crystal & case & functional & ⁷Li A-tensor eigenvalue with the smallest absolute value [MHz] & A(⁷Li) principal value (middle in magnitude) [MHz] & largest-magnitude principal value of the ⁷Li hyperfine tensor [MHz] \\
\hline
GaN & lithium–lithium defect pair ($\mathrm{Li_{Ga}}$–$\mathrm{Li_{i}}$), charge 0, spin 1/2, about Cs symmetry, nucleus: Li with 3 N at 1.96 to 2.05 Å, 1 Li at 2.03 Å and 4 Ga at 2.43 to 2.62 Å, part of the defect, 1.96 Å from the atom with the most spin & DFT-HSE06 & 6.40 & 6.56 & 19.0 \\